DFT results

Within DFT (r2SCAN), rhombohedral TlGaCl6 (space group R-3, no. 148) is found to have a static relative permittivity of 20.5.